amorphous La2Hf2O7, reaction La-O + HF → La-F + H-O of one molecule with one La-O bond, at one 2.39 Å bond picked for a low transition state, with the attacked La bonded to 8 O, and the leaving O to 1 Hf and 2 La at angles of 100° and 115° to the bond, before the molecule comes
functional: r²SCAN+rVV10
remark: a learned potential made the glass
net atomic charge on the attacked La (Bader): 2.15 e
net Bader charge on the departing O: -1.33 e